Computed values

compound  symmetry  case  theory  mean distance from Cu to its 14 nearest neighbours [Å]  mean distance from Ag to its 14 nearest neighbours [Å]
AgCuCaSr3Sb2  Pm  SL with (m, n) = (2, 2)  DFT-HSE06  3.604  3.619